Calculated properties

HSE06 gives kesterite Ag$_{2}$CdS$_{4}$Sn a calculated electronic band gap of 1.47 eV.